DFT-HSE06 run on RbVMoCl6 (space group P3m1) finished: largest atomic moment = 2.38 μB, magnetisation = 0.00 T
a learned potential, on a structure that the potential relaxed and DFT didn't run on Na3MgNbO5 (space group C2) finished: volume by a learned potential, on a structure that it relaxed and DFT didn't = 11.22 Å³ per atom, formation energy by a learned potential, on a structure that it relaxed and DFT didn't = -2.553 eV per atom, energy above rivals by a learned potential, on a structure that it relaxed and DFT didn't = 34 meV per atom
DFT-r2SCAN run on trigonal WTl2O4 (space group P-3m1) finished: net moment = 0.0 μB per atom
DFT-r2SCAN run on LaMnFeS4 (space group I222) finished: largest atomic moment = 3.79 μB, magnetisation = 0.00 T, lead of parallel spins over the best other order = -396.9 meV per magnetic atom